the (01-18) rhombohedral BaSrNI surface (R-3m) was studied in r²SCAN+rVV10, where its ionization energy equals 3.26 eV.

Within DFT-r2SCAN, hexagonal TiCuSn (P63mc) is found to have a volume of 16.8 Å³/atom.

Within r²SCAN+rVV10, the (010) surface of Hg4SeS3 (Pmn21) is found to have a surface energy of 0.31 J/m2.

Within DFT-r2SCAN, rock-salt TiC (Fm-3m) is found to have a shear modulus of 193 GPa and a Young's modulus of 466 GPa. In the lab, it shows a shear modulus of 193 GPa (298 K) and a Young's modulus of 430 GPa (rocksalt).

Within DFT-r2SCAN, the (01-15) rhombohedral Cu2TcI6 surface (R-3) is found to have a surface energy of 0.06 J/m2.

the (210) cubic CaAuBi surface was studied in DFT-r2SCAN, where its surface energy equals 0.73 J/m2.

Within linear response in r²SCAN, hexagonal V2GeC (P63/mmc) is found to have an electron-phonon coupling λ in r2SCAN of 0.49.

Within DFT-r2SCAN, monoclinic MnRu3Si8 (C2/m) is found to have a largest atomic moment of 1.43 μB, a magnetisation of 0.00 T and a lead of parallel spins over the best other order of -8 meV per magnetic atom.